Computed values

Formula & Space group & Functional & Remark & Energy of mixing from Na5ReO6 and Li5ReO6 in the C2/m structure [meV/atom] \\
\hline
Na$_3$Li$_2$ReO$_6$ (sodium lithium rhenium oxide) & C2, monoclinic & PBE0 & doubtful: it includes the strain energy of another functional's geometry & 25.00 \\